Calculated properties

With r2SCAN+rVV10, we obtain for an O atom (in C8H10O2Ru; bonded to C, and to 2 Mo of the surface) of reacted tricarbonyl(2,3-dimethylbutadiene)ruthenium (split into C8H10O2Ru (on Mo) and CO (on Mo)) on bare Mo(110) (coverage 0.89 per nm²) (remark: other products may be lower) a d(O–C) of 1.35 Å, a shortest O–Mo bond length to the surface of 2.12 Å, a longest O–Mo(surf) bond length of 2.39 Å and a height z (z = 0 at the top heavy atom of the adsorbate-free surface) of 1.8 Å.
With r2SCAN+rVV10, we obtain for an O atom (bonded to C and Si of the surface) of reacted atomic O (turned into CH3O (with CH3 from the slab, on Si)) on CH3-terminated amorphous SiO2 (4.1 Si-CH3 nm⁻²) (adsorbed at an areal density of 0.69/nm²) (remark: one small patch, and a learned potential made the glass; other products may be lower) an adsorbate–surface O–C bond length of 1.42 Å, an adsorbate–surface O–Si bond length of 1.62 Å and a height z (z = 0 at the top heavy atom of the adsorbate-free surface) of -0.8 Å.